Simulation summary

We ran PBE+D3 on rock-salt uranium monoxide and found that its unit-cell edge length a is 4.824 Å. Experiment gives it a = 4.92 Å (NaCl type, 298 K). We ran r²SCAN+D3 on fluorite-type mercuric fluoride and found that its unit-cell edge length a is 5.532 Å. As measured, it has a = 5.54 Å (fluorite type).